Simulation summary

compound  system  method  remark  result
a-Si₃N₄ with 4.3 NH₂/nm² and 4.3 NH/nm²  etch step (*N)2SiF2 + HF(g) + NH3(g) → (*N)SiF3 + *NH + NH3(g) (HF breaking the Si-N back bond, with NH3 as the proton's relay; once the site has reacted with 1 HF), at the Si atom initially bonded to two F (1.59, 1.60 Å) and two N (1.71, 1.73 Å), 1.71 Å bond cleaved, 1.16 nm² surface cell  rev-vdW-DF2//r²SCAN+rVV10  not checked against measurements; one patch of a glass that a learned potential made; one site of one small amorphous model; the surface is metastable, as it has a lower form  energy change on co-adsorbing the two unreacted molecules (negative means bound) -1.25 eV; rxn energy (sep. reactants → sep. products, best site found) -1.33 eV
α-SiO₂ (cristobalite) (101) functionalized with 4.9 NH₂ groups per nm²  etch step (*O)3Si(OH) + H2O(g) + H2O(g) → (*O)2Si(OH)2 + *OH + H2O(g) (H2O breaking the Si-O back bond, with a second H2O as the proton's relay), cell area 1.63 nm²  HSE06-D3(BJ)//r²SCAN+rVV10  not checked against measurements; the surface is metastable, as it has a lower form  energy change on co-adsorbing the two unreacted molecules (negative means bound) -1.16 eV; relative energy of the separated products (separated reactants = 0) 0.54 eV; rxn energy (sep. reactants → sep. products, best site found) -0.02 eV; final-state energy relative to the separated reactants (products still adsorbed) 0.21 eV